## bare (0001) face of ruthenium, full inhibitor layer of butyltrihydroxysilane (bound by Si(nBu)(OH)3 → SiC4H11O3* + ½ H2), 1.57 nm² cell, 5.1 molecules per nm²
r2SCAN+rVV10 results
remark: some protons have moved
mean oxygen-ruthenium bond length to the surface: 2.19 Å
mean charge of a molecule's largest adsorbed fragment from Bader analysis: -0.58 e
Δμ_z of the cell relative to the uninhibited surface, with z along the outward normal and positive meaning positive end outward: 1.47 e Å

## disordered RuO2 layer on Ru(0001), with 3.8 OH per nm² (a model of ruthenium's native oxide), inhibitor layer of acetic acid (bound by AcOH + OH* → C2H3O2* + H2O), 1.57 nm² cell, 0.6 molecules per nm²
r2SCAN+rVV10 results
remark: one patch of a glass that a learned potential made; sensitive to the site
mean oxygen-ruthenium bond length to the surface: 2.06 Å
mean charge of a molecule's largest adsorbed fragment from Bader analysis: -0.48 e
Δμ_z of the cell relative to the uninhibited surface, with z along the outward normal and positive meaning positive end outward: 0.24 e Å